First-principles data

| Crystal | Space group | Functional | Formation enthalpy [eV per atom] |
|---|---|---|---|
| ScNi$_3$Ru$_3$P$_4$ | Pm, monoclinic | PBEsol | -0.79 |
| HfIr$_2$Pt | P$\bar{3}$m1, trigonal | r2SCAN | -0.97 |
| TbTh$_2$Al$_6$ | P6/mmm, hexagonal | r2SCAN | -0.50 |
| RePt$_3$B | P$\bar{3}$m1, trigonal | r2SCAN | -0.16 |